DFT results

* reaction SiH3CH3* → CH3* + SiH3* on Ru/Si-terminated CsCl-type RuSi(110) precovered with 3.1 PF3 per nm², cell cross-section 0.97 nm^2: optB88-vdW//rev-vdW-DF2 (remark: the same calculation in rev-vdW-DF2 missed its lab check on clean surfaces' barriers; the surface itself rearranges) activation barrier for the back reaction starting from separately adsorbed products 0.65 eV, energy of the activated complex relative to the reactant in the gas phase -0.02 eV, E_TS(covered) − E_TS(clean), both relative to the gas phase 0.08 eV
* gas-phase oxidative addition Pt(CH3)2(cod) + PH3 -> PtH(CH3)2(PH2)(cod) (cod = 1,5-cyclooctadiene), cod: 1,5-cyclooctadiene: ωB97X-D3(BJ) q(Pt) (Hirshfeld, reactant 1) 0.36 e, length of the phosphorus–hydrogen bond that reacts in the second reactant 1.42 Å, P-H Mayer BO (reacting bond, reactant 2) 0.98, P Hirshfeld charge (reactant 2) 0.02 e